According to PET-OMat-S (machine-learned potential), MoRu2RhAl2 (space group P4mm) has an elastic stiffness coefficient c44 of 133.7 GPa, a Poisson's ratio from the Hill-averaged bulk and shear moduli of 0.301, a longitudinal sound velocity v_l (polycrystalline) of 6.217 km s⁻¹, a polycrystalline shear wave velocity of 3.314 km s⁻¹ and a Debye temperature from elastic constants of 457.8 K. According to DFT (LDA), CdMnSSe (space group Pmm2) (spins ferromagnetic) has a computed band-gap energy of 0.0 eV. According to DFT (LDA), TaW3Ni2 (space group Cmmm) has a formation energy of 0.0 eV atom⁻¹. According to HSE06+D3(BJ), C4H9N7 (space group P21/m) (remark: doubtful) has an orientationally averaged effective hole mass (harmonic average) of 6.168 m₀. At the MACE-MPA-0 (machine-learned potential) level, Co2Cu3Au3 (space group P2/m) shows a B_0 of 141 GPa. According to DFT (LDA), neon (space group Im-3m) (+2% biaxial strain in the (001) plane) has an electron effective mass m* of 0.72 m₀. As measured, unstrained Ne (solid, Fm-3m) has an electron mass of 0.5 m_e (from Wannier series of methyl iodide impurity, impurity absorption spectra). At the DFT (LDA) level, Zr3Nb3Ir2 (space group Pmm2) shows a density of states within about 0.2 eV of the Fermi energy of 0.854 states/eV per atom. According to PET-OMat-S (machine-learned potential), Ti4FeAl5 (space group P4/mmm) has a B_0 of 116 GPa.